DFT results

According to a constant relaxation time in r2SCAN with spin-orbit coupling, CsRb₂Au₃Bi₂ (No. 166) (temperature: 300, doping: 20) has a thermopower at room temperature for electron doping of 10²⁰ cm⁻³ within the constant scattering time approximation of -68 μV K⁻¹ and a thermopower at room temperature for hole doping of 10²⁰ cm⁻³ within the constant scattering time approximation of 221 μV K⁻¹.
According to a constant relaxation time in r2SCAN with spin-orbit coupling, Sr₃AsCl₃ (No. 221) (temperature: 300, doping: 20) has a thermopower at room temperature for electron doping of 10²⁰ cm⁻³ within the constant scattering time approximation of -145 μV K⁻¹ and a thermopower at room temperature for hole doping of 10²⁰ cm⁻³ within the constant scattering time approximation of 107 μV K⁻¹.
According to a constant relaxation time in r2SCAN with spin-orbit coupling, Cs₂PdBi₂ (No. 63) (temperature: 300, doping: 20) has a thermopower at room temperature for electron doping of 10²⁰ cm⁻³ within the constant scattering time approximation of -252 μV K⁻¹ and a thermopower at room temperature for hole doping of 10²⁰ cm⁻³ within the constant scattering time approximation of 257 μV K⁻¹.
According to a constant relaxation time in r2SCAN with spin-orbit coupling, GaAl₂P₃ (No. 115) (temperature: 300, doping: 20) has a thermopower at room temperature for electron doping of 10²⁰ cm⁻³ within the constant scattering time approximation of -108 μV K⁻¹ and a thermopower at room temperature for hole doping of 10²⁰ cm⁻³ within the constant scattering time approximation of 179 μV K⁻¹.